Computed values

compound, case, method, remark, result
2H-MoTe₂ (P63/mmc) substitutionally doped with titanium to 5.4×10²⁰ cm⁻³ (4.17% of the molybdenum sites), "bulk layered crystal, periodic neutral dopants, undoped r2SCAN+rVV10 lattice, site symmetry mm2, no SOC", TASK on r2SCAN+rVV10 geometries, "not checked against measurements; another form is close in energy, and other methods may prefer it", shift on doping of the fourth-lowest level into which the conduction band edge splits (majority spin) 0.071 eV; spectral weight of the fourth-lowest level into which the conduction band edge splits (majority spin) 11 %
2H-WSe₂ (P63/mmc) substitutionally doped with osmium to 6.7×10²⁰ cm⁻³ (4.17% of the tungsten sites), "bulk layered crystal, periodic neutral dopants, undoped r2SCAN+rVV10 lattice, site symmetry mm2, no SOC", LAK on r2SCAN+rVV10 geometries, not checked against measurements, shift upon doping of the 4th-lowest conduction-band-edge sublevel 0.070 eV; spectral weight of the fourth-lowest split conduction-band-edge level 11 %